First-principles data

rhombohedral HfNi₄Al₃ (space group R3̄m), Ge_Al defect (8-fold site), sublattice concentration 1/12 by HSE06 (remark: doubtful: it includes the strain energy of another functional's geometry) => substitution energy 1.09 eV
sillimanite (Al₂SiO₅) (space group Pnma), Pt_Al defect (6-fold site), sublattice concentration 1/8 by r2SCAN => substitution energy 8.65 eV
orthorhombic ordered GaAs₀.₅Sb₀.₅ (space group Pmn2₁), Al_Ga defect (site 3 of 4), sublattice concentration 1/16 by r2SCAN => substitution energy -0.18 eV
ScIrRh6 (space group Fm-3m), Lu substituting for Sc, 1 in 4 by optB88-vdW (remark: doubtful: it includes the strain energy of another functional's geometry) => substitution energy 0.45 eV
triclinic Cs₄In₂S₅ (space group P1̄), Rb_Cs defect (3-fold site), sublattice concentration 1/16 by PBEsol+D3(BJ) (remark: doubtful: it includes the strain energy of another functional's geometry) => substitution energy 0.25 eV
tetragonal SnSe (space group I4/m), Bi_Sn defect, sublattice concentration 1/12 by LDA (remark: doubtful: it includes the strain energy of another functional's geometry) => substitution energy 0.68 eV
orthorhombic Pt₇Ag₅ (space group Pmm2), Au_Pt defect (site 1 of 5), sublattice concentration 1/21 by MACE-MPA-0 (machine-learned potential) => substitution energy -0.02 eV
triclinic Pt₂CuS₄ (space group P1̄), I_S defect (next to 2 Cu and 2 Pt), sublattice concentration 1/24 by mBEEF (remark: doubtful: it includes the strain energy of another functional's geometry) => substitution energy 1.17 eV
hexagonal MoCo₆Al (space group P6̄m2), Fe_Co defect (site 2 of 2), sublattice concentration 1/18 by PBEsol => substitution energy 0.08 eV
La2Ni2GeSi (space group P4mm), As substituting for Si, 1 in 4 by rev-vdW-DF2 (remark: doubtful: it includes the strain energy of another functional's geometry) => substitution energy -0.66 eV
triclinic Ga₇PAs₅Sb (space group P1), Pb_Ga defect (site 3 of 7), sublattice concentration 1/14 by AM05 (remark: doubtful: it includes the strain energy of another functional's geometry) => substitution energy 1.55 eV
Nb4O5 (space group P42/nmc), Sb substituting for Nb, 1 in 16 by r2SCAN => substitution energy 4.29 eV
rhombohedral Co₂AuSn₄ (space group R3̄m), Ni_Co defect, sublattice concentration 1/8 by HSE06 (remark: doubtful: it includes the strain energy of another functional's geometry) => substitution energy -1.18 eV
Sn2S3Se, Sb substituting for Se in a sheet, 1 in 6 by PBEsol => substitution energy 2.03 eV
hexagonal NbSe₂ (space group P6₃/mmc), Br_Se defect (site 2 of 2), sublattice concentration 1/32 by PET-OMat-S (machine-learned potential) (remark: doubtful: it includes the strain energy of another functional's geometry) => substitution energy -0.38 eV
trigonal BiGaTeO₆ (space group P312), Ge_Ga defect, sublattice concentration 1/6 by r2SCAN+D3(BJ) => substitution energy 2.40 eV